Computed values

4H-silicon carbide, substitutional As on the Si site next to substitutional O on the C site (As(Si)–O(C)), 4H polytype, charge +2, spin 1/2, on the hexagonal site of C and the quasi-cubic site of Si, about Cs symmetry, nucleus: C with 4 Si at 1.86 to 1.90 Å, 4.62 Å from the atom with the most spin, mean of 2 alike; PBEsol on HSE06 geometries; ¹³C isotropic hyperfine parameter a_iso: 13.2 MHz; anisotropic ¹³C HFC A_aniso (A∥ = A_iso + 2A_aniso): 1.99 MHz; net spin within the atom's Voronoi cell: 0.021 electrons
cubic diamond (carbon), substitutional Cu (Cu(C)), charge -2, spin 1/2, about Cs symmetry, nucleus: C with 4 C at 1.52 to 1.55 Å, 3.88 Å from the atom with the most spin; DD-PBE0 on HSE06 geometries; ¹³C isotropic hyperfine parameter a_iso: 8.46 MHz; anisotropic ¹³C HFC A_aniso (A∥ = A_iso + 2A_aniso): 0.97 MHz; net spin within the atom's Voronoi cell: 0.007 electrons